compound  space group  system  theory  four-phonon (4ph) share of scattering among the phonons responsible for heat transport at 300 K from the Peierls–Boltzmann equation in r2SCAN [%]  Λ at κ_cum/κ_L = 0.5 (r2SCAN phonon BTE, 300 K) [nm]
ZnBe2N2  I4/mmm  temperature: 300  DFT-r2SCAN  4  83.9